According to DD-RSH-CAM, an interstitial carbon atom (C_i) in triclinic Ge4SeS3 in P-1 (an ordered alloy) has a distance from the C atom to its nearest neighbour, S (charge +2) of 1.78 Å, a distance from the C atom to its nearest neighbour, S (charge +1) of 1.76 Å, a distance from the C atom to its nearest neighbour, S (charge 0) of 1.77 Å and a distance from the C atom to its nearest neighbour, S (charge -2) of 1.75 Å.